Calculated properties

formula  space group  case  method  result
AgRhTe4  P2/m  (100) surface  r2SCAN+rVV10  γ_surf 0.45 J/m^2
C5H9O2N  P21/c  -  r2SCAN+rVV10  self-trapped hole level depth 1.77 eV; STH binding energy 0.731 eV
monoclinic Mn16NiRh15Si16  Cm  -  r2SCAN  incompressibility 155 GPa
Pd5GaAs  P4/mmm  -  r2SCAN  modulus of rigidity (G) 65 GPa; modulus of elasticity 173 GPa
trigonal As4TiZr3  P3m1  -  r2SCAN  heat of formation -1.26 eV per atom
Zr3O2  R-3c  -  PBEsol  mean atomic volume 14.0 Å^3/atom
monoclinic AlBi2ClS4  P2_1/m  -  HSE06+D3  mean atomic volume 25.0 Å^3/atom
orthorhombic Ca2Ga3  Cmcm  (010)-oriented surface  r2SCAN  H2 adsorption energy ΔE_ads in the molecular state from r2SCAN -0.05 eV